r2SCAN on HSE06 geometries predicts that a chlorine–titanium defect pair (Cl_C–Ti_Si) in 4H-SiC (4H polytype, charge -1, spin 1, on the quasi-cubic site of C and the quasi-cubic site of Si, about Cs symmetry, nucleus: Cl with 2 Si at 2.22 Å and 1 Ti at 2.37 Å, part of the defect, 2.37 Å from the atom with the most spin) has a quadrupole coupling eQVzz/h of ³⁵Cl of 20.9 MHz and a net spin on the atom (in its Voronoi cell) of 0.079 electrons. DD-PBE0 on HSE06 geometries gives a chlorine–gallium defect pair (Cl_O–Ga_Zr) in baddeleyite (ZrO2) (charge +1, spin 1/2, on the O site with 3 Zr at a mean 2.09 Å, about C1 symmetry, nucleus: Cl with 1 Ga at 2.34 Å and 2 Zr at 2.50 to 2.62 Å, part of the defect, 2.87 Å from the atom with the most spin) (remark: this charge is never the stable one) a quadrupole coupling eQVzz/h of ³⁵Cl of -17.3 MHz and a net spin on the atom (in its Voronoi cell) of 0.016 electrons.